rock-salt HfC (Fm-3m) was studied in G₀W₀@r2SCAN, where its G0W0 quasiparticle lifetime of electrons 2 eV above the Fermi level equals 16.7 fs, its G0W0 electron inelastic mean free path at 2 eV equals 18.0 nm, its G0W0 electron inelastic mean free path at 5 eV equals 4.1 nm, its G0W0 hole lifetime at 2 eV equals 14.4 fs and its G0W0 hole inelastic mean free path at 2 eV equals 8.1 nm. Ba2In4AsP3 (P3m1) was studied in HSE, where its calculated E_gap equals 0.62 eV. LiCuO2 (P21/c) (gap: HSE06, wavelength: 261, period: 106, width: 32, height: 158) was studied in r2SCAN+U with the gap of HSE06, with independent particles, where its refractive index n of the film at 261 nm equals 1.34 and its 261 nm k value of the film equals 2.48. Cu4GeO4 (P42/nmc) was studied in r2SCAN+U, where its atomic volume equals 16.2 Å³ per atom. Nb3W2Mo4 (P-3m1) was studied in r²SCAN, where its plasma frequency anisotropy ωp,mid/ωp,max along the principal axes equals 1, its solar absorptance of a flat surface equals 34 %, its T_vis (daylight, 10 nm thick film) equals 17 %, its −ε′/ε″ (532 nm) equals 0.00, its reflectance at 532 nm equals 56 % and its reflectance difference between polarizations at 532 nm equals 0 points. Within r2SCANh, of the electrons alone, at long wavelengths, Mo4SiO8 (F-43m) is found to have an optical birefringence of 0.000 and a real part of the refractive index of 2.462. Sc2GaSi (Amm2) (spin-orbit: if heavy) was studied in r²SCAN, where its r2SCAN square-wire resistivity ρ (w = 8 nm, T = 300 K, any SOC correction included) equals 18.9 μΩ-cm. Within full matrix elements in PBEsol, on HSE06's bands, ordered Ga0.5Al0.5Te (P63mc) (carriers: electrons) is found to have an electron mobility calculated with full electron–phonon matrix elements of 190 cm² V⁻¹ s⁻¹.